Calculated properties

We ran DFT (r2SCAN) on Hf3Pd2Si3 (space group Cmcm) and found that its density of states at the Fermi level with spin-orbit coupling is 0.34 per eV per atom.
When Ir2La5Sn (space group I4/mcm) is calculated with DFT (r2SCAN), the density of states at the Fermi level with spin-orbit coupling is 0.88 per eV per atom.